Computed values

## dissociation of adsorbed CH<sub>3</sub>CH<sub>2</sub>CH into adsorbed CH<sub>3</sub>CH<sub>2</sub>C and H on Mo/Si-terminated tetragonal MoSi<sub>2</sub>(110)
optB88-vdW//rev-vdW-DF2 results
remark: the same calculation in rev-vdW-DF2 missed its lab check
activation barrier relative to the adsorbed reactant: 0.19 eV

## H abstraction from HCOOH* forming COOH* and H* on Ir(211) functionalized with 1.6 acac per nm², 1.82 nm² cell, acac: acetylacetonate
r2SCAN+rVV10//rev-vdW-DF2 results
remark: the same calculation in rev-vdW-DF2 missed its lab check on clean surfaces' barriers; the layer rearranges into a lower form than its reference; the layer has a lower arrangement that the search missed; counts from the reactant's rearranged layer; the top may be too high, as its layer is in a higher form than the reactant's; the search may have missed a lower arrangement of the layer
activation barrier relative to the adsorbed reactant: 0.21 eV

## the reaction CH3CH(CH3)OH* → CH3C(CH3)OH* + H* on Ru(0001) precovered with 1.9 (MeCp) per nm², 1.59 nm² cell
RPBE//rev-vdW-DF2 results
remark: the reactant is unbound in this method, so this means little
activation barrier relative to the adsorbed reactant: 1.31 eV

## splitting of Al(CH<sub>3</sub>)<sub>2</sub>Cl* into Al(CH<sub>3</sub>)Cl* and CH<sub>3</sub>* on the aluminum-terminated (001) face of theta-CuAl<sub>2</sub> after preadsorption of 6.8 iodine atoms per square nanometer, 1.46 nm² cell
optB88-vdW//rev-vdW-DF2 results
remark: the same calculation in rev-vdW-DF2 missed its lab check on clean surfaces' barriers; the saddle has no imaginary mode on a rigid slab; the surface itself rearranges; the layer rearranges into a higher form than its reference, and a lower one may exist
activation barrier relative to the adsorbed reactant: 1.36 eV
TS energy vs. gas-phase reactant: 0.66 eV

## the reaction Ta(CH3O)4(NH3)* → Ta(CH3O)3(NH3)* + CH3O* on N-terminated ε-TaN(10-11)
RPBE//rev-vdW-DF2 results
remark: the barrier may be too low, as DFT didn't follow the whole path
activation barrier relative to the adsorbed reactant: 0.34 eV

## loss of one F atom from adsorbed AlFI to the surface, forming AlI* and F*, on Al-terminated Ni<sub>2</sub>Al<sub>3</sub>(10-11)
rev-vdW-DF2 results
remark: this method missed its lab check
activation barrier relative to the adsorbed reactant: 0.37 eV

## reaction MoH2(EtCp)2* → MoH2(EtCp)* + (EtCp)* on Mo(110) precovered with 1.7 (EtCp) per nm², 1.75 nm² cell
rev-vdW-DF2 results
remark: this method missed its lab check on clean surfaces' barriers; an adsorbate's ring lies on the surface, and has nearly left its metal; only an estimate, as no saddle converged
activation barrier relative to the adsorbed reactant: 0.74 eV

## the reaction CHCHCHCHC* → CHCHCHC* + CH* on Pt(111)
rev-vdW-DF2 results
remark: this method missed its lab check
activation barrier relative to the adsorbed reactant: 1.28 eV

## the reaction Al(CH3CH(CH2)CH3)(Me-amd)* → Al(CH3CH(CH2)CH3)* + Me-amd* on Al/Cu-terminated η2-CuAl(001) (axes b < c < a), Me-amd: N,N'-dimethylacetamidinate
rev-vdW-DF2 results
remark: this method missed its lab check; a much lower path may exist
activation barrier relative to the adsorbed reactant: 1.07 eV

## reaction Ru(Cp)* → Ru* + (Cp)* on Al-terminated RuAl(100) precovered with 7.4 Al per nm², 1.07 nm² cell
rev-vdW-DF2 results
remark: this method missed its lab check on clean surfaces' barriers; DFT didn't follow the whole path
activation barrier relative to the adsorbed reactant: 2.07 eV
activation energy of the reverse reaction from the separately adsorbed products: 0.38 eV

## RhCl(PF3)2(ads) → RhCl(PF3)(ads) + PF3(ads) on Rh(100)
optB88-vdW//rev-vdW-DF2 results
remark: the same calculation in rev-vdW-DF2 missed its lab check; a bond is so stretched that an adsorbate may be little more than its pieces; it probably has a faster way to split
activation barrier relative to the adsorbed reactant: 0.05 eV

## CH<sub>3</sub>CH<sub>2</sub>CCHCCHCH* → CHCHCCHC* + C<sub>2</sub>H<sub>5</sub>* on Co/Si-terminated CoSi<sub>2</sub>(110)
r2SCAN+rVV10//rev-vdW-DF2 results
remark: the same calculation in rev-vdW-DF2 missed its lab check
activation barrier relative to the adsorbed reactant: 1.52 eV

## the reaction Zr(N(CH3)2)4* → Zr(N(CH3)2)3* + N(CH3)2* on Al-terminated D023-ZrAl3(110)
optB88-vdW//rev-vdW-DF2 results
remark: the same calculation in rev-vdW-DF2 missed its lab check
activation barrier relative to the adsorbed reactant: 0.21 eV
TS energy vs. gas-phase reactant: -2.46 eV